DFT results

[r²SCAN+rVV10] PtI2 (space group P41212): total magnetic moment per atom = 0.00 μ_B/atom
[HSEsol] PtSi2P2 (space group P21/c): mass density = 6.41 g/cm^3
[DFT (r2SCAN)] Mn2GeO6 (space group P42/mnm): site magnetic moment (max.) = 2.43 μB, μ_0M_s = 0.00 T, energy by which FM order is favored over the best competing order = -36 meV per magnetic atom
[DFT (r2SCAN)] CaGeN2 (space group I-42d): mass density = 4.45 g/cm^3, cohesive energy = 4.68 eV per atom